{"formula": "beta-Si3N4", "sg": "P63/m", "case": "Ti on Si's site next to a vacancy of N, charge 0, spin 1/2, on the N site with 3 Si at a mean 1.73 Å, about Cs symmetry, nucleus: N with 3 Si at 1.76 to 1.77 Å and 1 Ti at 2.75 Å, 2.75 Å from the atom with the most spin", "xc": "hybrid DFT (HSE06)", "¹⁴N isotropic hyperfine coupling constant [MHz]": 20.3, "axial part b of the ¹⁴N hyperfine interaction (A∥ = a_iso + 2b) [MHz]": 2.21, "quadrupolar coupling constant CQ for nitrogen-14 [MHz]": -2.09, "η": 0.21, "Voronoi spin population of the atom [electrons]": 0.048, "local s-channel spin population (PAW-sphere projection) [electrons]": 0.007}
{"formula": "wurtzite GaN", "sg": "P63mc", "case": "interstitial Co, charge +2, spin 3/2, about C3v symmetry, nucleus: N with 4 Ga at 2.00 to 2.09 Å and 1 Co at 2.04 Å, 2.04 Å from the atom with the most spin, mean of 3 alike", "xc": "DD-PBE0 on HSE06 geometries", "¹⁴N isotropic hyperfine coupling constant [MHz]": 6.48, "axial part b of the ¹⁴N hyperfine interaction (A∥ = a_iso + 2b) [MHz]": 0.98, "Voronoi spin population of the atom [electrons]": 0.086}
{"formula": "wurtzite aluminum nitride", "case": "As atom occupying a N lattice site (As_N), charge +2, spin 1, about Cs symmetry, nucleus: N with 4 Al at 1.84 to 1.90 Å, 3.28 Å from the atom with the most spin, mean of 2 alike", "xc": "DD-PBE0 on HSE06 geometries", "¹⁴N isotropic hyperfine coupling constant [MHz]": 2.25, "axial part b of the ¹⁴N hyperfine interaction (A∥ = a_iso + 2b) [MHz]": 1.49, "quadrupolar coupling constant CQ for nitrogen-14 [MHz]": -0.23, "Voronoi spin population of the atom [electrons]": 0.052}